Formula, Space group, Case, Theory, Remark, Result
"H-covered Si(001)-(2×1) with rebonded SB step edges, apart from the reacting sites", -, "reaction GeH2(g) → GeH2* (addition to dangling bonds; the Ge atom bridges the two sites) at the two atoms of the upper terrace's last dimer (bare Si and bare Si), 4.73 nm² slab cell", r2SCAN+rVV10, not checked against measurements, reaction energy (from the separated reactants to the product) -3.22 eV
germanium (Ge), Fd-3m, "tensile loading in the [211] direction, uniaxial stress state", r2SCAN, -, distance between the Ge-Ge neighbours that the load stretches most (at 0% tensile strain) 2.460 Å; distance between the Ge-Ge neighbours that the load stretches most (at 1% tensile strain) 2.473 Å; distance between the Ge-Ge neighbours that the load stretches most (at 2.5% tensile strain) 2.493 Å; distance between the Ge-Ge neighbours that the load stretches most (at 5% tensile strain) 2.528 Å; distance between the Ge-Ge neighbours that the load stretches most (at 7.5% tensile strain) 2.568 Å; distance between the Ge-Ge neighbours that the load stretches most (at 10% tensile strain) 2.611 Å
atomic B on the Ni/Si-terminated NiSi(111) surface, -, "axes b < a < c, 1.3 B atoms/nm², most stable site", r2SCAN+rVV10 on rescaled rev-vdW-DF2 geometries, the same calculation in rev-vdW-DF2 missed its lab check on pure metals, "adsorption energy (B taken from gaseous BH3 minus 3/2 H2, negative if exothermic) -1.09 eV"
zinc-blende gallium(III) arsenide, F-43m, "pair made of B at the Ga position and interstitial H, charge +1, atom: B with 4 As at 2.14 to 2.17 Å, part of the defect", HSE06 ΔSCF on r2SCAN geometries, "such values missed their lab check, which had only other elements; one k-point can split like atoms by about 0.3 eV", core-level B 1s binding-energy shift (relative to B on Ga's site at charge 0) 0.21 eV
amorphous SiO2 with 4.1 OH per nm², -, "reaction O-SiH3* + H2O → O-SiH2(OH)* + H2 (co-reactant's ligand exchange; following O-H* + SiH3(NiPr2) → O-SiH3* + HNiPr2; the grafted Si is bonded to one O of the surface), 1.45 nm² cell", RPBE//r2SCAN+rVV10, r2SCAN+rVV10 missed its lab check on barriers; one patch of a glass that a learned potential made, activation barrier (from the adsorbed state) 1.46 eV; transition-state energy (relative to the separated reactants) 1.13 eV; reverse barrier (from the adsorbed products) 2.14 eV
gaseous Ir(allyl)(CO)2, -, name: (allyl)dicarbonyliridium, binary-encounter-Bethe (BEB) theory on Hartree-Fock orbitals with an ωB97M-V threshold, not checked against measurements; Hartree-Fock's electronic state may differ from DFT's, peak total electron-impact ionization cross section 18.2 Å²; electron energy at the peak of the ionization cross section 81 eV
gas-phase reaction WF5(NHMe) → WF5 + NHMe, -, -, a collision-limit estimate on CCSD(T)//PBE0-D3(BJ), not checked against measurements, log10 of an upper bound on the high-pressure rate constant in s⁻¹ (200 °C) -15.9; log10 of an upper bound on the high-pressure rate constant in s⁻¹ (300 °C) -9.7; log10 of an upper bound on the high-pressure rate constant in s⁻¹ (400 °C) -5.3
bare Mo(110) surface, -, "C atom (in C2H2; bonded to H and C, and to 3 Mo of the surface; one of 2 alike) of reacted C2H4 (split into C2H2 (on Mo) and 2 × H (on Mo)), adsorbed at a surface density of 0.89 × 10¹⁴ per cm²", r2SCAN+rVV10, other products may be lower, bond length C-H 1.09 Å; bond length C-C 1.45 Å; shortest bond length C-Mo (to the surface) 2.19 Å; longest bond length C-Mo (to the surface) 2.27 Å; height above the adsorbate-free surface's top heavy atom 1.5 Å
gas-phase reaction NH2CH2CH2NH2 → CH2CHNH2 + NH3, -, -, r2SCAN-D4//PBE0-D3(BJ), the same calculation in ωB97M-V missed its lab check on main-group barriers, activation enthalpy at 298 K (one step) 286.2 kJ/mol
amorphous HfO2 with 6.7 OH/nm², -, "reaction O-H* + HfCp(NMe2)3 → O-Hf(C5H5)(NMe2)2* + HNMe2 (HfCp(NMe2)3 = (cyclopentadienyl)tris(dimethylamido)hafnium) at a full inhibitor layer of iodoethane (bound by EtI → C2H5* + I*; 1.7 per nm²), 10 Pa gas pressure, 1.19 nm² cell", transition-state theory on HSE06-D3(BJ)//r2SCAN+rVV10, "not checked against measurements; from a constrained structure, not a true saddle; one patch of a glass that a learned potential made; with estimated vibrations", Arrhenius activation energy of the reaction from the adsorbed state (250 °C) 0.78 eV; log10 of the rate constant of the reaction from the adsorbed state in s⁻¹ (250 °C) 0.6; log10 of the reaction probability per collision (250 °C) -8.4
the gas-phase abstraction Cu(dmap)2 + H → Cu(CH3N(CH3)CHCH(CH3)O)(dmap) + H2, -, dmap: 1-dimethylamino-2-propoxide, ωB97M-V//ωB97X-D3(BJ), this method missed its lab check on activation energies, "activation enthalpy at 298 K (from separated reactants, singlet path) 27.9 kJ/mol"
α-aluminum oxide, R-3c, "Na at the Al position, charge state -2", PBEsol, -, distance from Na to O (the 3 nearest O) 2.03 Å; stretching force constant between Na and O (the 3 nearest O) 7.2 eV/Å²; distance from Na to O (the 4th to 6th nearest O) 2.22 Å; stretching force constant between Na and O (the 4th to 6th nearest O) 2.2 eV/Å²
N dangling bond (back-bonded to two Si) near the SiO2/Si3N4 interface, -, 6.6 angstroms inside the Si3N4 (amorphous) from interface 2, HSE06, one site in one model; shallow levels aren't counted, stable charge with the Fermi level at the VBM of amorphous Si3N4 1 e; stable charge with the Fermi level at the CBM of amorphous Si3N4 -1 e
adsorbed HF on Si-terminated C54-TiSi2(111), -, -, detailed balance with unit sticking on optB88-vdW//rev-vdW-DF2, the same calculation in rev-vdW-DF2 missed its lab check on binding energies, log10 of the desorption rate constant in s⁻¹ (200 °C) 11.7; log10 of the desorption rate constant in s⁻¹ (300 °C) 12.0; log10 of the desorption rate constant in s⁻¹ (400 °C) 12.1
monoclinic gallium(III) oxide, -, "interstitial N, charge 0, spin 1/2, about C1 symmetry, nucleus: Ga with 1 N at 1.94 Å and 5 O at 1.95 to 2.15 Å, 1.94 Å from the atom with the most spin", HSE06, the isotropic part lacks core polarization, isotropic ⁶⁹Ga hyperfine coupling a -111 MHz; axial ⁶⁹Ga hyperfine coupling b (A∥ = a + 2b) 2.06 MHz
amorphous indium-zinc oxide (5:1 In:Zn), -, "In atom (neighbours O at 2.14, 2.16, 2.17, 2.25, 2.25 and 2.29 Å; nearest metal In at 3.08 Å; 2.72 Å from the defect) at interstitial H (charge +1; as a hydroxyl; nearest metals In at 2.6 Å, In at 2.7 Å, In at 2.7 Å, In at 2.8 Å and In at 3.0 Å)", HSE06 ΔSCF on r2SCAN geometries, "not checked against measurements; a learned potential made the glass; without the cell's charged background, about 0.2 eV higher per unit of positive charge", core-level In 3d binding-energy shift (relative to its element's mean in the defect-free film) 0.37 eV